Rh$_{2}$BaAs (#166); HSE06 hybrid DFT (remark: without LO-TO splitting); ω$_{max}$(Γ): 219 cm-1
InSc$_{2}$ZnN (#123), lattice fixed to that of MgSc$_{2}$InN; N12 (remark: without LO-TO splitting); ω$_{max}$(Γ): 382 cm-1
NbTlOBr$_{4}$ (#5), at 3 GPa; r2SCAN+rVV10 (remark: without LO-TO splitting); ω$_{max}$(Γ): 655 cm-1
Au$_{2}$ScHgSi$_{2}$ (#187), biaxially strained by +4.5% in the (0001) plane; PET-OMAD-S (machine-learned potential) (remark: without LO-TO splitting); ω$_{max}$(Γ): 282 cm-1